Mg2SnO4 (Pbam), (010) surface, 9.8 Å film by DFT-PBE -> ionization potential (IP) 6.8 eV
Hg1 Pb1 Te2 (P3m1, #156), two-dimensional structure, 2 layers by r2SCAN+D3(BJ) -> ionization potential (IP) 5.4 eV
hexagonal-diamond germanium, (11-20) facet, 8.1 Å film, hydrogen-capped by DFT-PBE -> ionization potential (IP) 4.7 eV
Hf2ZrS4Te2 (C2/m), sheet, 1 layer by r2SCAN+D3(BJ) -> ionization potential (IP) 5.9 eV
Cd1 N2 Si1 (R3m, #160), (11-20) facet, 9.5 Å film by DFT-PBE -> ionization potential (IP) 5.0 eV
C (R-3), (10-11) surface, 7.1 Å film, hydrogen-capped by DFT-PBEsol -> ionization potential (IP) 4.1 eV
Al3 In1 N6 Sc2 (P31m, #157), (10-10) facet, 14.8 Å film by DFT (LDA) -> ionization potential (IP) 4.6 eV
GaAlP2 (R3m), (11-20) surface, 7.8 Å film by DFT-PBE -> ionization potential (IP) 5.6 eV
LiNbO3-type magnesium metasilicate, (11-20) facet, 4.8 Å film by PBEsol+D3(BJ) -> ionization potential (IP) 6.2 eV
Cl6 Mn1 Ni2 (C2/m, #12), two-dimensional structure, 1 layer by vdW-DF-cx -> ionization potential (IP) 6.2 eV
ZrNCl, neutral Zr vacancy in a sheet, 24-atom cell by revTPSS (remark: doubtful: the run may have ended in a false, metastable or unconverged electronic or spin state) -> ionization potential (IP) 6.6 eV
cubic SrF2 (Fm-3m), (110) surface, 10.2 Å film by DFT-PBEsol -> ionization potential (IP) 6.5 eV; vs experimental value: SrF2 (Fm-3m): ionisation energy = 10.96 eV (printed as work function, counted from valence band top)
Al5 As3 P2 (R3m, #160), (11-20) facet, 6.0 Å film by DFT-PBE -> ionization potential (IP) 5.4 eV
Ag1 Al1 S1 Se1 (Cc, #9), (010) facet, 4.1 Å film by DFT-HSE06 -> ionization potential (IP) 6.8 eV
B2 N1 P1 (R3m, #160), (11-20) facet, 8.7 Å film by DFT-r2SCAN -> ionization potential (IP) 5.0 eV
H1 La1 S1 (P4/nmm, #129), (100) facet, 12.2 Å film by DFT-PBE -> ionization potential (IP) 3.8 eV
gamma-gallium selenide, two-dimensional structure, 1 layer by r2SCAN+D3(BJ) -> ionization potential (IP) 6.2 eV; vs experimental value: GaSe (phase not stated): ionisation energy = 5.4 eV
SnS2 (tin disulfide), neutral S monovacancy (V_S) in a sheet, 36-atom cell by DFT-r2SCAN (remark: doubtful) -> ionization potential (IP) 6.1 eV
Pt1 Se8 Sn1 Zr2, two-dimensional structure by SCAN -> ionization potential (IP) 5.7 eV
InS (indium monosulfide) (P63/mmc, #194), two-dimensional structure, 1 layer by PBE+D3(BJ) -> ionization potential (IP) 6.4 eV
In5P3Bi2 (I-4m2), (100) surface, 4.4 Å film by DFT-PBEsol -> ionization potential (IP) 4.4 eV
AlNbO4 (Pnc2), (010) surface, 9.2 Å film by DFT-PBEsol -> ionization potential (IP) 7.3 eV
Sc3AlN4 (C2/m), (010) surface, 7.8 Å film by DFT-PBEsol -> ionization potential (IP) 3.5 eV
wurtzite aluminum nitride, (10-10) facet, 10.8 Å film by HSE06@PBE -> ionization potential (IP) 6.6 eV; vs experimental value: AlN (P63mc): ionisation energy = 9.5 eV (air-exposed epitaxial film, unchanged after sputter and anneal, synchrotron ARUPS)